{"formula": "amorphous SiO2 with 4.1×10¹⁴ OH/cm²", "case": "reaction O-H* + SiH2(NEt2)2 → O-SiH(NEt2)2* + H2 (SiH2(NEt2)2 = bis(diethylamino)silane), A = 1.45 nm² per cell", "xc": "r2SCAN+rVV10", "remark": "one patch of a glass that a learned potential made; the slab has a lower form", "net Bader charge of the reacting O atom at the TS [e]": -1.56, "net Bader charge of the reacting Si atom at the TS [e]": 3.08}
{"formula": "amorphous HfO2 with 6.7×10¹⁴ OH/cm²", "case": "reaction Hf(NMe2)4 → HfC8H24N4(H)* (in which the surface's O-H bond parts, with what it took from the surface in brackets; Hf(NMe2)4 = tetrakis(dimethylamido)hafnium) at a full inhibitor layer of 1,3-dimethylimidazol-2-ylidene (bound by IMe + H* → C5H9N2*; 0.8 per nm²), A = 1.19 nm² per cell", "xc": "r2SCAN+rVV10", "remark": "one patch of a glass that a learned potential made", "net Bader charge of the reacting O atom at the TS [e]": -1.34, "net Bader charge of the reacting H atom at the TS [e]": 0.57, "net Bader charge of the reacting N atom at the TS [e]": -1.24}
{"formula": "amorphous Al2O3 with 7.2×10¹⁴ OH/cm²", "case": "reaction O-[C4H12NSi]* + WF6 → O-WF5* + [C4H12NSi]F at a full inhibitor layer of bis(dimethylamino)dimethylsilane (bound by SiMe2(NMe2)2 + H* → SiC4H12N* + C2H7N; 1.8 per nm²), less one molecule per cell,, A = 1.11 nm² per cell", "xc": "r2SCAN+rVV10", "remark": "an unconfirmed saddle; one patch of a glass that a learned potential made; other bonds change too; the slab has a lower form", "net Bader charge of the reacting O atom at the TS [e]": -1.30, "net Bader charge of the reacting Si atom at the TS [e]": 3.10, "net Bader charge of the reacting W atom at the TS [e]": 3.40, "net Bader charge of the reacting F atom at the TS [e]": -0.80}